First-principles data

monoclinic Ti2WAl2 (C2/m) (+2.4% (001) biaxial strain) was studied in optB88-vdW, where its electronic density of states near the Fermi level (within about 0.2 eV) equals 0.809 states/eV per atom. Within RPA@r2SCAN, rhombohedral MgHf2N (R-3m) (C2/m before relaxation) is found to have a ΔEf of -0.83 eV atom⁻¹. Within SevenNet-0 (machine-learned potential), monoclinic Ni2AgCu2Al5 (C2/m) (-1.2% (010) biaxial strain) is found to have a volume of 14.2 Å³ per atom. Within r²SCAN, monoclinic Ba4SbTe2I (P2) is found to have an orientationally averaged effective hole mass (harmonic average) of 0.471 m0 and a ΔE vs. I4/mmm order of -2.082 meV per atom. Within HSE, cubic AuGeSb (P2_13) (remark: doubtful: it includes the strain energy of another functional's geometry) is found to have a ΔEf of 0.02 eV atom⁻¹. hexagonal Ta4SnC2S (P-6m2) was studied in r²SCAN, where its crystal density equals 12.67 g cm⁻³, its mean nearest-neighbor separation equals 2.342 angstrom, its unit-cell edge length a equals 3.291 angstrom, its lattice parameter c equals 12.56 angstrom and its ⟨dNN⟩ (S site, 6-fold coordination) equals 2.607 angstrom. Within HSEsol, monoclinic K3Ag2AuAs2 (C2/m) is found to have a calculated smallest direct gap of 1.468 eV. Within HSEsol, hexagonal Mg3La3Pt2Pd (P-62m) is found to have an electronic density of states near the Fermi level (within about 0.2 eV) of 0.616 states/eV per atom. tetragonal ordered Ta0.8Nb0.2W (P4/mmm) was studied in r²SCAN, where its calculated E_gap equals 0.00 eV. Within optPBE-vdW, ZrSn2S2Se4 (Cm) is found to have a ΔEf of -0.72 eV atom⁻¹. Within r²SCAN, orthorhombic ordered CuGeS0.5Se1.5 (Cmmm) is found to have a volume of 18.4 Å³ per atom. orthorhombic ordered ScTa0.5Nb0.5O4 (Pnc2) (pressure: 4 GPa) was studied in GGA-PBEsol, where its me* equals 1.83 m0.